Simulation summary

[HSE06] η-Sn4Au in Ccce, (100)-oriented surface, 13.1 Å thin film: calculated E_g = 0.00 eV
[HSE06] Mo4VGe3 in I4/mcm: calculated E_g = 0.00 eV
[r2SCAN] Be2MgTe3 in Cc, (010)-oriented surface, 6.3 Å thin film: calculated E_g = 2.15 eV
[HSE06] W3Nb4 in R-3m, (0001)-oriented surface, 13.0 Å thin film: calculated E_g = 0.00 eV
[HSE06] PdTa4 in Fmmm, (001)-oriented surface, 11.1 Å thin film: calculated E_g = 0.00 eV
[r2SCAN+SOC] La6SbTe3S2 in C2/m: calculated E_g = 0.00 eV
[HSE06] GaKH2 in Cmcm, (001)-oriented surface, 9.0 Å thin film: calculated E_g = 0.82 eV
[HSE06] CuSc2S, (110)-oriented slab, thickness: approx. 10 Å, indexing: ordered cell, substitution: Al for outermost Sc: calculated E_g = 0.00 eV